DFT results

Task: estimate the r²SCAN+rVV10 result for one NH3 molecule in densified amorphous SiO₂ network (at one cell's bottleneck, in a ring of 8 Si and 8 O atoms, centred 1.9 Å from the nearest atom of the undisturbed glass, closest contact H to O 1.99 Å, at the transition state) (remark: the glass is a bond-switching model).
Answer: highest harmonic normal-mode frequency of the gas species with the glass network fixed 3630 cm^-1, rigid-host harmonic frequency ω of guest mode 2 (in descending order of frequency) 3590 cm^-1, 3rd highest harmonic eigenfrequency of the guest with the glass immobilised 3440 cm^-1, 4th highest harmonic vibrational wavenumber of the guest in the rigid glass 1660 cm^-1, 5th highest harmonic vibrational wavenumber of the guest in the rigid glass 1620 cm^-1 and 6th highest harmonic vibrational wavenumber of the guest in the rigid glass 1140 cm^-1

Q: What does r²SCAN give for the complex formed by substitutional fluorine on the oxygen site and substitutional magnesium on the zinc site in IGZO [P2/m, monoclinic] (Ga and Zn ordered in rows, charge +1, on the O site with 1 Zn at 1.98 Å and 3 In at 2.15 to 2.17 Å)?
A: The QTAIM charge of a single O atom 2.2 Å away from the defect centre is -1.37 e, the average Bader charge of 2 O atoms 2.3 Å from the defect center is -1.38 e, the average Bader charge of 3 In atoms 3.0 Å from the defect center is 1.95 e, the QTAIM charge of a single O atom 3.1 Å away from the defect centre is -1.35 e, the average Bader charge of 2 O atoms 3.5 Å from the defect center is -1.29 e and the QTAIM charge of a single O atom 3.6 Å away from the defect centre is -1.27 e.

Task: estimate the transition-state theory on r²SCAN+rVV10 result for (cyclopentadienyl)tris(dimethylamido)hafnium adsorbed on a full inhibitor layer of aniline (bound by aniline + OH* → C6H6N* + H2O; 4.2 per nm²), less one molecule per cell, on amorphous HfO2 with 6.7 OH per nm² (1.19 nm² cell, gas at 10 Pa) (remark: not checked against measurements; one patch of a glass that a learned potential made; with estimated vibrations).
Answer: log10 θeq of the intact molecule at 250 °C, neglecting reactions -8.3

Q: What does harmonic transition-state theory on rev-vdW-DF2 give for the reaction CCCO* → C2* + CO* on Ru(10-15) (remark: this method missed its lab check on barriers)?
A: The 200 °C forward rate constant, log10(k/s⁻¹) is 10.9, the 300 °C forward rate constant, log10(k/s⁻¹) is 11.3, the 400 °C forward rate constant, log10(k/s⁻¹) is 11.6 and the log10 of the reverse rate constant in s⁻¹ at 300 °C, per site at unit coverages is 2.3.